First-principles data

At the r2SCAN+rVV10 level, initially bare Si0.5Ge0.5(100), with buckled dimers (p(2×2)), after adsorbing 4.9 HCl per nm² (surface area of 1.23 nm² per cell) (remark: a rebuilt layer, which a real surface needn't reach; from a provisional projection; one random arrangement of the alloy) shows a mean ICOHP per H–Ge bond, added H with 1 Ge neighbours of -6.13 eV and a ⟨ICOBI⟩(H–Ge), added H, CN_Ge = 1 of 0.93.